DFT results

formula & space group & case & method & remark & hole conductivity effective mass (directional harmonic mean) [m_0] \\
\hline
perovskite magnesium metagermanate & - & - & DFT (LDA) & doubtful & 1.406 \\
Al$_{8}$P$_{5}$As$_{3}$ & Amm2 & on the lattice of Al8P5Sb3 & DFT (LDA) & - & 0.287 \\